Calculated properties

According to RPBE on rescaled rev-vdW-DF2 geometries, a single Hf-for-Ni substitution 2.1 Å under the mixed Al–Ni termination of NiAl(110) (remark: the same calculation in rev-vdW-DF2 missed its lab check on pure metals) has a substitution energy (Hf taken from solid Hf, Ni returned to ferromagnetic solid Ni) of 1.89 eV and a segregation energy (from the like site 4.2 Å deep, negative if this site is favored) of -0.45 eV.